Computed values

adsorbed OH on the (211) surface of iridium, in-plane cell area 1.09 nm²; rev-vdW-DF2; φ (coverage 0.9 nm⁻²): 5.41 eV; layer-averaged Bader charge of the adsorbates at a surface density of 0.9 nm⁻²: -0.41 e; φ (coverage 3.7 nm⁻²): 5.11 eV; layer-averaged Bader charge of the adsorbates at a surface density of 3.7 nm⁻²: -0.41 e; φ (coverage 5.5 nm⁻²): 5.73 eV; layer-averaged Bader charge of the adsorbates at a surface density of 5.5 nm⁻²: -0.37 e
Br-adsorbed NiAl(110) (θ = 8.7 Br/nm², initially adsorbate-free surface), surface area of 0.92 nm² per cell; r2SCAN+rVV10 (remark: this method missed its lab check on level shifts); Φ: 4.71 eV; work function change relative to the unmodified surface: -0.16 eV
AlRh (Pm-3m), freestanding 1.47-nm-thick (110)-oriented thin film, 7-layer slab; PBEsol on rescaled r2SCAN geometries (remark: this method missed its lab check on elements' work functions); work function Φ: 4.98 eV
RuSi (Pm-3m), isolated [111] nanowire with a diameter of 0.56 nm, made, 10 atoms per unit cell, composition Ru5Si5; RPBE on rescaled r2SCAN geometries (remark: this method missed its lab check on elements' work functions); work function Φ: 4.37 eV
an adlayer of SiH on Ni/Si-terminated NiSi(111), 1.16 nm² cell; rev-vdW-DF2 (remark: lies above a mixture of thinner and denser layers in rev-vdW-DF2); φ (coverage 3.5 nm⁻²): 4.53 eV; layer-averaged Bader charge of the adsorbates at a surface density of 3.5 nm⁻²: 0.03 e; φ (coverage 5.2 nm⁻²): 4.62 eV; layer-averaged Bader charge of the adsorbates at a surface density of 5.2 nm⁻²: 0.08 e
NO adsorbate layer on the mixed Mo–N termination of β-Mo2N(001), in-plane cell area 1.08 nm²; rev-vdW-DF2; φ (coverage 0.9 nm⁻²): 4.42 eV; layer-averaged Bader charge of the adsorbates at a surface density of 0.9 nm⁻²: -1.28 e; φ (coverage 1.9 nm⁻²): 4.71 eV; layer-averaged Bader charge of the adsorbates at a surface density of 1.9 nm⁻²: -1.26 e; φ (coverage 2.8 nm⁻²): 4.99 eV; layer-averaged Bader charge of the adsorbates at a surface density of 2.8 nm⁻²: -1.24 e
CO-covered N-terminated ε-TaN(10-11) surface, in-plane cell area 1.12 nm²; rev-vdW-DF2 (remark: at best metastable in rev-vdW-DF2; lies above a mixture of thinner and denser layers in rev-vdW-DF2); φ (coverage 11.6 nm⁻²): 6.08 eV; layer-averaged Bader charge of the adsorbates at a surface density of 11.6 nm⁻²: -0.24 e; φ (coverage 12.5 nm⁻²): 6.01 eV; layer-averaged Bader charge of the adsorbates at a surface density of 12.5 nm⁻²: -0.28 e
pseudomorphic V/Pd(100), 2 atomic layers thick; r2SCAN+rVV10 (remark: the slab's magnetism may be an artefact); Φ: 3.63 eV; shortest distance between the first layer and substrate Pd atoms: 2.63 Å; average Bader charge of the first-layer atoms: 0.50 e; abs(m_s) per atom in the topmost layer, Hirshfeld partitioning: 2.18 μ_B; ε_d − E_F (top layer): 0.61 eV
WSi2 (I4/mmm), isolated [110] nanowire with a diameter of 0.82 nm, made, 18 atoms per unit cell, composition W6Si12; RPBE on rescaled r2SCAN geometries (remark: this method missed its lab check on elements' work functions; partly reconstructed from the ideal cut); work function Φ: 4.53 eV
bare Cu(111), inhibitor layer of acetone (bound by acetone → C3H5O* + ½ H2), 1.48 nm² cell, 0.7 molecules per nm²; r2SCAN+rVV10; Φ: 4.44 eV
Ni2Si (Pnma), freestanding 0.35-nm-thick (001)-oriented thin film, 6 atomic planes, both surfaces ending in Ni 0.64 Å above the adjacent Si plane as cut; PBEsol on rescaled r2SCAN geometries (remark: this method missed its lab check on elements' work functions); work function Φ: 4.57 eV
adlayer of acac on Si-terminated NiSi2(111), 1.15 nm² cell, acac: acetylacetonate; rev-vdW-DF2 (remark: the surface itself rearranges; a forced packing, past saturation); φ (coverage 6.1 nm⁻²): 4.82 eV; layer-averaged Bader charge of the adsorbates at a surface density of 6.1 nm⁻²: -0.87 e
adlayer of Cp on W(110), in-plane cell area 1.14 nm²; rev-vdW-DF2 (remark: lies above a mixture of thinner and denser layers in rev-vdW-DF2); φ (coverage 2.6 nm⁻²): 3.55 eV; layer-averaged Bader charge of the adsorbates at a surface density of 2.6 nm⁻²: -1.23 e
pseudomorphic Fe/W(100), 3 atomic layers thick; r2SCAN+rVV10 (remark: the slab's magnetism may be an artefact); Φ: 4.04 eV; shortest distance between the first layer and substrate W atoms: 2.64 Å; average Bader charge of the first-layer atoms: -0.06 e; abs(m_s) per atom in the topmost layer, Hirshfeld partitioning: 3.27 μ_B; ε_d − E_F (top layer): -1.32 eV
adlayer of MoCp on Mo(321), in-plane cell area 1.11 nm²; rev-vdW-DF2 (remark: at best metastable in rev-vdW-DF2; lies above a mixture of thinner and denser layers in rev-vdW-DF2); φ (coverage 5.4 nm⁻²): 4.04 eV; layer-averaged Bader charge of the adsorbates at a surface density of 5.4 nm⁻²: -0.13 e
pseudomorphic Os on Al(110), 2 monolayers; r2SCAN+rVV10 (remark: the first layer mixes with or tears the substrate; a form with a torn or sheared substrate is lower); Φ: 5.10 eV; shortest distance between the first layer and substrate Al atoms: 2.65 Å; abs(m_s) per atom in the topmost layer, Hirshfeld partitioning: 0.00 μ_B; ε_d − E_F (top layer): -1.52 eV